Q: What does DFT-HSE06 give for ferrobustamite (CaFeO6Si2)?
A: The calculated energy gap is 3.63 eV.

Q: What does DFT-HSE06 give for trigonal Br6CsSrY [P-31c, no. 163]?
A: The calculated energy gap is 5.91 eV.